{"compound": "AgP2SbSe6", "space_group": "C2", "system": "sheet, 1 layer", "method": "HSE06@PBE", "calculated smallest direct gap [eV]": 2.437}
{"compound": "Y5Ru2", "space_group": "C2/c", "system": "(001) surface, 3.6 Å film", "method": "GGA-PBE", "density of states within about 0.2 eV of the Fermi level [states/eV per atom]": 0.793}
{"compound": "cobalt nickel silicide (Co2NiSi6)", "space_group": "P-3m1", "system": "(11-20) surface, film 3.8 angstroms in thickness", "method": "GGA-PBEsol", "mean distance to the nearest neighbour [Å]": 2.280, "distance between the film's outermost nuclei [Å]": 2.089, "shortest distance between two atoms [Å]": 2.261}
{"compound": "Hf2Ti2NbC2N3", "space_group": "Imm2", "method": "GGA-PBE", "calculated band gap [eV]": 0.00}
{"compound": "B6P5N", "space_group": "P31m", "method": "GFN1-xTB (tight binding)", "volume [Å³/atom]": 10.8}
{"compound": "ordered Zr0.5Ti0.5N", "space_group": "R-3m", "system": "Hf at the Ti position, 1 out of 7", "method": "GGA-PBE", "lattice constant a [Å]": 3.153, "lattice constant c [Å]": 15.41, "mean distance from the doped site to its 6 nearest neighbours [Å]": 2.205, "change in volume per atom [%]": 1.572}
{"compound": "ordered Mg0.5Zn0.5Te", "space_group": "P3m1", "method": "PET-OMAD-S+D3(BJ) (machine-learned potential)", "volume [Å³/atom]": 29.4}
{"compound": "CdZn4S4Te", "space_group": "Cm", "method": "PET-MAD-S 1.6 (machine-learned potential)", "volume [Å³/atom]": 22.4}
{"compound": "Ag3Cu3Sn2", "space_group": "Pm", "method": "PET-OMAD-S (machine-learned potential)", "bulk modulus [GPa]": 100}
{"compound": "Se5S", "space_group": "C2", "system": "Br at the Se position (site 1 of 3), 1 out of 30", "method": "PBE+D3(BJ)", "lattice constant a [Å]": 12.27, "lattice constant b [Å]": 4.168, "lattice constant c [Å]": 7.010, "mean distance from the doped site to its 2 nearest neighbours [Å]": 2.737, "change in volume per atom [%]": 1.241}
{"compound": "ordered Al0.5Ga0.5F3", "space_group": "P4/mmm", "method": "GGA-PBE", "calculated widest gap near the Fermi level [eV]": 5.244, "calculated gap between filled and empty levels [eV]": 5.244}
{"compound": "ordered Sn0.5Ge0.5O2(0 1 0) surface", "space_group": "Cmmm", "system": "film 6.6 angstroms in thickness", "method": "GGA-PBE", "electron affinity [eV]": 6.45}
{"compound": "Mo4S4SeTe3", "space_group": "P3m1", "method": "LDA", "density of states within about 0.4 eV of the Fermi level [states/eV per atom]": 0.082}
{"compound": "Au4N3F3", "space_group": "C2", "system": "(100) surface, 9.0 Å film", "method": "RPBE+D3", "electron affinity [eV]": 5.06}
{"compound": "Fe2PtPd", "space_group": "I4/mmm", "method": "GGA-PBE", "remark": "doubtful: it includes the strain energy of another functional's geometry", "formation energy [eV/atom]": -0.17}
{"compound": "ordered ZnSe0.75S0.25", "space_group": "P-43m", "method": "LDA", "energy of mixing from ZnS and ZnSe in the F-43m structure [meV/atom]": 7.374}
{"compound": "GeSiCSn(11-20) surface", "space_group": "P3m1", "system": "film 5.6 angstroms in thickness", "method": "rev-vdW-DF2", "remark": "doubtful: it includes the strain energy of another functional's geometry", "surface energy [J/m2]": 1.08}
{"compound": "hafnium molybdenum nitride (HfMoN2)", "space_group": "P-6m2", "system": "(11-20) surface, film 9.1 angstroms in thickness", "method": "GGA-PBE", "work function [eV]": 2.91}
{"compound": "wurtzite zinc monosulfide(11-20) surface", "space_group": "P63mc", "system": "film 11.3 angstroms in thickness", "method": "GGA-PBEsol", "mean distance to the nearest neighbour [Å]": 2.279, "distance between the film's outermost nuclei [Å]": 9.731, "shortest distance between two atoms [Å]": 2.235}
{"compound": "ordered GeS0.5Se0.5", "space_group": "P21/m", "system": "sheet, 3-layer slab", "method": "rev-vdW-DF2", "electron affinity [eV]": 3.77}
{"compound": "SeS", "space_group": "C2", "system": "neutral Se-on-S antisite (site 2 of 2), 24-atom cell, S-rich", "method": "PET-MAD-S 1.6 (machine-learned potential)", "remark": "doubtful: it relaxed to a cell whose proportions differ from the given one's by over 8%", "formation energy [eV]": -0.11}
{"compound": "B1 columbium carbide", "method": "GGA-PBE", "lattice constant a [Å]": 4.483, "experimental value": "a = 4.449 Å (cubic close-packed)"}
{"compound": "B2PSb(11-20) surface", "space_group": "P3m1", "system": "film 6.9 angstroms in thickness", "method": "HSE03", "ionization energy [eV]": 5.08}
{"compound": "indium aluminum antimonide (In2AlSb3)", "space_group": "P3m1", "system": "(11-20) surface, film 9.1 angstroms in thickness", "method": "HSE06@PBE", "ionization energy [eV]": 4.95}